First-principles data

scalar-relativistic r2SCAN predicts that an isolated pair of neutral Na and Hg atoms (lowest electronic state found, positive if the Hg end is positive) has a dipole at 1.2 Å internuclear separation of -3.80 D, a dipole at 1.3 Å internuclear separation of -4.02 D, a dipole at 1.4 Å internuclear separation of 0.53 D, a dipole at 1.5 Å internuclear separation of 0.84 D, a dipole at 1.6 Å internuclear separation of 0.99 D and a dipole at 1.8 Å internuclear separation of 0.94 D. harmonic transition-state theory on optB88-vdW//rev-vdW-DF2 gives the reaction Ir(C2H4)2(Cp)* → Ir(cyclo[CCHCHCHCH])(C2H4)2* + H* on Ir(211) precovered with 5.5 H per nm² (in-plane cell area 1.82 nm²) (remark: the same calculation in rev-vdW-DF2 missed its lab check on clean surfaces' barriers; may be too fast, as any rise to the separated fragments isn't counted) a log10 of the forward rate coefficient in s⁻¹ at 200 °C of 4.2, a log10 of the forward rate coefficient in s⁻¹ at 300 °C of 5.9, a log10 of the forward rate coefficient in s⁻¹ at 400 °C of 7.1 and a log10 of the reactive sticking coefficient at 300 °C, neglecting site blocking by the layer of 0.0. HSE06 ΔSCF on r2SCAN+rVV10 geometries gives a surface O atom (bonded to H and 2 Al; donating an H bond to Cl; 2.5 Å below the adsorbate-free surface's top heavy atom) beside intact adsorbed HfCl4 on a-Al₂O₃ (7.2 OH/nm²) (adsorption density 0.90 nm⁻²) (remark: its lab check passed, but had no case like this; one small patch, and a learned potential made the glass; the surface is metastable, as it has a lower form; a bond of the surface opens) an O 1s binding energy (referenced to the vacuum level of the adsorbate-free surface, calibrated to one measured line) of 538.22 eV and an O 1s CLS relative to the substrate component of 2.23 eV. LAK + Boltzmann transport with a constant mean free path gives SrAu₂Si₂ (I4/mmm) (after r2SCAN structural relaxation) (remark: the same calculation in r2SCAN missed its lab check) an ordinary RH (B ∥ a, B → 0, 295 K) of 0.302 ×10⁻¹⁰ m³/C, a 295 K low-field ordinary Hall coefficient (B along c, electrons negative, holes positive) of -1.15 ×10⁻¹⁰ m³/C and a directionally averaged low-field Hall coefficient R0 at T = 295 K of -0.182 ×10⁻¹⁰ m³/C. PBEsol gives randomly placed Al atoms on Ni sites in Ni2Al3 (P-3m1) (6.0 per 100 lattice sites, or 15% of the Ni sites) a density of 4.47 g/cm^3 and a volume change relative to the perfect crystal with the same number of lattice sites (uncertainty at least 0.5 percentage points) of 4.3 %. HSE06 (relaxed in HSE06) gives a single O₂ molecule in an interstitial position in amorphous 1:5 Ga-Zn oxide (site: beside a void, form at q = 0: triplet O₂, metal bonds: none on the first O, Zn at 2.47 Å on the second O) (remark: a learned potential made the glass; not checked against measurements, and a related check on crystals missed; one site in one model) a transition level ε(0/−1) measured down from the CBM of 0.93 eV. r2SCAN predicts that NbReSi (P6̄2m) (after r2SCAN structural relaxation) has a resistivity–mean free path product for transport along a, constant-λ approximation of 26.2 ×10⁻¹⁶ Ω m², a ρ₀λ product along c (constant mean free path approximation) of 11.3 ×10⁻¹⁶ Ω m² and a product of bulk resistivity and electron mean free path ρ0λ (constant λ, conductivity averaged over directions) of 18.2 ×10⁻¹⁶ Ω m². PBEsol ΔSCF on r2SCAN+rVV10 geometries predicts that a Br atom (bonded to Ti, and to 2 Cu of the surface; one of 2 alike) of intact adsorbed TiBr4 on bare Cu(111) surface (adsorption density 1.14 nm⁻²) (remark: its lab check passed, but had no case like this) has a Br 3d5/2 BE (vs. EF, one-point calibration to experiment) of 69.07 eV. LDA gives rutile-phase TiO₂ doped substitutionally with 2 Al in place of Ti and interstitially with 2 Li per 8 formula units (lowest-energy config. found, stress = 0, SG C2, ideal rutile axes, a ≤ b) (remark: not checked against measurements; undoped rutile TiO2 comes out much too soft; includes local shifts around the defects) a mean Ti polar displacement ⟨ua⟩ of 0.000 Å, a site-averaged Ti polar displacement δb of 0.000 Å, a mean Ti polar displacement ⟨uc⟩ of 0.027 Å and a point-charge polarization with formal ionic charges of 2.3 μC cm⁻². r2SCAN on r2SCAN+rVV10 geometries gives a proton bound to O at the 180° domain wall on (100) in polar orthorhombic (Pca21) Hf0.5Zr0.5O2 (with the tetragonal pattern kept and the polar layers in register, cations ordered in planes that alternate along c, charge +1, defect at (0.25, 0.25, 0.25) of the non-polar parent's cell, 4-fold O site, one defect per 51 Å² of wall, wall moving with oxygen staying in its cation tetrahedron) (remark: not checked against measurements; the proton changes its anion as the wall passes; the fixed cell favours places midway through a step; depends on the cell's width; a lower path may be missing; a well on the path isn't counted; uncorrected for its images' field, which can attract the wall; the defect changes its form as the wall passes) a domain-wall step barrier through the defect, easier direction of 0.273 eV and a domain-wall step barrier through the defect, harder direction of 0.368 eV. a mean-field microkinetic model on optB88-vdW//rev-vdW-DF2 (worse than guessing on published processes) predicts that thermal ALD of ruthenium films on Ru(0001) from Ru(CO)₅, with CH₃CH₂OH as the second reactant (doses: 10 Pa for 2 s then 100 Pa for 10 s, with 5 s purges) (remark: this model missed its lab check; the model has no sink for the precursor's carbon, so any that stays limits growth; unlimited, CVD-like growth from an endless supply of gas, with solid C favoured) has a net Ru GPC at 100 °C of 7.6 atoms/nm², a net Ru GPC at 200 °C of 3500 atoms/nm², a net Ru GPC at 300 °C of 140000 atoms/nm² and a net Ru GPC at 400 °C of 130000 atoms/nm². LAK on r2SCAN geometries gives an In atom (neighbours O at 2.13, 2.22, 2.22 and 2.25 Å; H at 1.95 Å; nearest metal Zn at 3.15 Å; 1.95 Å from the defect) at an O vacancy holding one H (charge 0; as H on metal; the missing O was bonded to 2 In and 2 Zn; nearest metals In at 1.9 Å, In at 2.2 Å, Zn at 2.3 Å, Zn at 2.5 Å and In at 3.5 Å) in amorphous In-Ga-Zn oxide (In:Ga:Zn = 1:1:4) (remark: not checked against measurements; a learned potential made the glass; it may ionize in a larger cell; the isotropic part lacks core polarization; this form is never the stable one in HSE06) an a_iso(¹¹⁵In) of 945 MHz, a principal hyperfine parameter Aii of ¹¹⁵In (smallest in magnitude) of 890 MHz, a principal ¹¹⁵In hyperfine coupling constant of intermediate magnitude of 891 MHz and a principal value of A(¹¹⁵In) with the largest magnitude of 1054 MHz. HSE06 (partly with r2SCAN force constants) + T-matrix and Boltzmann transport predicts that Pd on Si's site in 3C-SiC (F-43m) (charge +2, no free-carrier scattering, 1e20 defects/cm³, 300 K, relaxation-time approximation) (remark: the same calculation in r2SCAN missed its lab check on dopants that give free carriers; the defect's scattering is probably a little low; may not be converged in the phonon mesh; from a small supercell, whose images affect the defect strongly) has a phonon frequency at 50% cumulative lattice thermal conductivity of 2.4 THz and a Λph at 50% cumulative κph of 1000 nm. HSE06 gives interstitial H (Hᵢ) diffusion in cubic zinc telluride (path: the lowest for long-range travel, charge -1) (remark: a rival form or path lies close; not checked against measurements) a lowest eigenvalue of the saddle-point elastic dipole tensor relative to the orientation-averaged ground state (positive for lattice expansion) of -5.6 eV, a ΔP2 (ΔP1 ≤ ΔP2 ≤ ΔP3), principal values of the saddle-point elastic dipole minus the orientation-averaged ground-state dipole, positive = expansive of -5.5 eV and a max. principal value of the migration dipole tensor, transition state minus orientational average of the ground state (> 0 for expansion) of 8.7 eV. scalar-relativistic CCSD(T) gives the N–Zr pair (neutral atoms, isolated) (lowest-energy electronic solution found, vs. two non-interacting atoms) (remark: not checked against measurements) a V(r = 0.3 Å) of 2316.8 eV, a V(r = 0.35 Å) of 1579.2 eV, a V(r = 0.4 Å) of 1110.8 eV, a V(r = 0.45 Å) of 805.1 eV, a V(r = 0.5 Å) of 598.8 eV and a V(r = 0.6 Å) of 346.9 eV. scalar-relativistic r2SCAN predicts that the Pd–Xe pair (neutral atoms, isolated) (lowest-energy electronic solution found, head-on encounter, energy as ECM) (remark: not checked against measurements) has a r_min(E = 1000 eV) of 0.724 Å and a r_min(E = 3000 eV) of 0.523 Å. PBE0-D3(BJ)/SMD//B3LYP-D4 predicts that the Ge–N hydrolysis step in wet etching of surface-oxidized germanium nitride by aqueous acid (H₃O⁺ on the Ge(OH)₃-NHGe(OH)₃ cluster) (with 3 extra explicit water molecules and 1 M etchant, via an associative route) (remark: this method missed its lab check; the change with temperature is unreliable; a lower path may exist) has a log10 of the reaction rate per bond in 1/s from the Eyring equation at 80 °C with 1 M etchant of 5.6 and a log10 of the reaction rate per bond in 1/s from the Eyring equation at 160 °C with 1 M etchant of 4.7. rev-vdW-DF2 on r2SCAN+rVV10 geometries predicts that a single Co atom on unsupported pristine trigonal-prismatic (1H) monolayer WSe₂ at 6% equibiaxial tensile strain (remark: the same calculation in r2SCAN+rVV10 missed its lab check) has an Eb at the lowest-energy site, relative to the free atom (positive = bound) of 3.46 eV. r2SCAN with spin–orbit coupling + Boltzmann transport with a constant mean free path predicts that Lu₂CoGa₈ (P4/mmm) (after r2SCAN structural relaxation) (remark: the same calculation in r2SCAN missed its lab check; so anisotropic that a polycrystal's value can lie far from the mean) has a Hall carrier density at 295 K from the absolute value of the average Hall coefficient of 2.37 ×10²² cm⁻³ and a Hall-effect mobility at 295 K per nm of carrier mean free path of 1.87 cm2/V·s. r2SCAN-D4//ωB97X-D3(BJ) predicts that the gas-phase silylation Ni(CH2CHCH2)Cp + Si2H6 → Ni(SiH3)Cp + SiH3CH2CHCH2 (remark: not checked against measurements; the saddle lies below the separated products) has an activation enthalpy at 298 K relative to the separated reactants on the singlet surface of 52.3 kJ mol⁻¹. r2SCAN gives an In atom (bonded to 5 O; 2.02 Å from the defect) at an O vacancy (charge +2; the missing O was bonded to 4 In; nearest metals In at 2.0 Å, In at 2.1 Å, In at 2.3 Å, In at 2.6 Å and In at 3.4 Å) in amorphous indium-zinc oxide (2:1 In:Zn) (remark: not checked against measurements; a learned potential made the glass; without the cell's charged background, about 0.2 eV higher per unit of positive charge; with the core hole its sign may differ) an In 1s binding energy shift without final-state effects, relative to the In average in the defect-free film of -0.10 eV and an initial-state In 1s core-level binding energy shift relative to the same atom in the defect-free structure of 0.16 eV. r2SCAN+rVV10 predicts that single Al adatom on a defect-free, free-standing h-BN monolayer (adatom at its adsorption site, supercell with 72 sheet atoms) has an E_HOMO − E_vac (atom side) of -3.16 eV and an energy of the lowest unoccupied state referenced to the atom-side vacuum level of -2.43 eV. ωB97M-V//ωB97X-D3(BJ) gives gaseous IrCp(thf)⁻ (quartet, in loosely held pieces, anion of: (cyclopentadienyl)(tetrahydrofuran)iridium) (remark: a ground state's spin is unsure) a relative electronic energy of the doublet state (quartet = 0) of 0.12 eV. HSE06 on r2SCAN+rVV10 geometries gives Ga,Sc-codoped m-Hf₀.₅Zr₀.₅O₂ (P21/c), 3.12% Ga and 3.12% Sc per cation site, compensating V_O on 1.56% of O sites (σ = 0, single SQS configuration, Hf₁₅Zr₁₅GaScO₆₃) (remark: not checked against measurements) an energy relative to the polar orthorhombic Pca2_1 phase of -63.5 meV per formula unit. ωB97M-V//ωB97X-D3(BJ) predicts that the gas-phase oxygen atom transfer (OAT) reaction of WO₂Cl₂ with CO forming WOCl₂ and CO₂ has an Eckart tunneling correction factor for the highest transition state on the singlet pathway at 100 °C of 1, an Eckart tunneling correction factor for the highest transition state on the singlet pathway at 200 °C of 1, an Eckart tunneling correction factor for the highest transition state on the singlet pathway at 300 °C of 1 and an Eckart tunneling correction factor for the highest transition state on the singlet pathway at 400 °C of 1. LDA predicts that calcium- and hafnium-codoped wurtzite AlN, with 16.7% and 16.7% of cation sites occupied, respectively ((0001) film, biaxial strain ε = +3%, one Al₃₂Ca₈Hf₈N₄₈ quasirandom cell, no domain walls) (remark: the same calculation in r2SCAN+rVV10 missed its lab check) has an effective piezoelectric coefficient d33,f of a clamped film along the film normal of 19.35 pm/V. scalar-relativistic r2SCAN gives an isolated pair of neutral He and As atoms (lowest electronic state found, spin-unrestricted) a ⟨S²⟩ value at R = 0.3 Å of 0.76, a ⟨S²⟩ value at R = 0.35 Å of 0.76, a ⟨S²⟩ value at R = 0.4 Å of 0.76, a ⟨S²⟩ value at R = 0.45 Å of 0.76, a ⟨S²⟩ value at R = 0.5 Å of 0.76 and a ⟨S²⟩ value at R = 0.6 Å of 0.76. r2SCAN+rVV10 gives NH₂/fluorinated rutile-TiO₂(110) (F_t 5.2 nm⁻², F_br 5.2 nm⁻²) (molecular adsorption, coverage 0.87 nm⁻²) (remark: the surface is metastable, as it has a lower form) a min. d(N–Ti), adsorbate N to surface Ti of 2.19 Å, a minimum H-bond length, adsorbate N-H···F (H···acceptor distance) of 1.89 Å and a largest Δd(N-H) on adsorption of -0.007 Å. LAK on r2SCAN geometries predicts that an O atom (bonded to 2 Ga and 1 Zn at 1.83 to 2.00 Å) in a-InGaZnO₄ (cooling rate 270 K/ps) (quenched sample no. 1, free of defects) (remark: such values missed their lab check; a learned potential made the glass; the sign means little, as η is near 1) has a ¹⁷O C_Q of -5.29 MHz. HSE06 ΔSCF on r2SCAN+rVV10 geometries gives a surface Hf atom (bonded to 3 O and 4 F, and to O of the adsorbate; 2.1 Å below the adsorbate-free surface's top heavy atom) beside intact adsorbed hexafluoroacetylacetone (enol) on fluorinated (1̄11) facet of m-HfO₂ (θ_F = 18.3 nm⁻²) (adsorption density 0.76 nm⁻²) (remark: its lab check passed, but had no case like this; the surface is metastable, as it has a lower form; a bond of the surface opens; less sure for a transition metal in a compound) a Hf 4f7/2 CLS relative to the substrate component of 1.16 eV. B2GP-PLYP-D3(BJ)//ωB97X-D3(BJ) gives the gas-phase dissociative ionization e⁻ + ZnCpMe → ZnMe⁺ + Cp + 2 e⁻ (remark: not checked against measurements) a reaction threshold energy from thermochemistry at 0 K of 10.33 eV. PBEsol (partly with r2SCAN force constants) + T-matrix and Boltzmann transport predicts that a substitutional P impurity at the B site (P(B)) in cubic boron nitride (uncharged defects, concentration 1×10^20 cm^-3) (remark: the same calculation in r2SCAN missed its lab check; from a small supercell, whose images affect the defect strongly) has a 200 K lattice thermal conductivity of 659 W m⁻¹ K⁻¹, a 400 K lattice thermal conductivity of 301 W m⁻¹ K⁻¹ and a 600 K lattice thermal conductivity of 249 W m⁻¹ K⁻¹.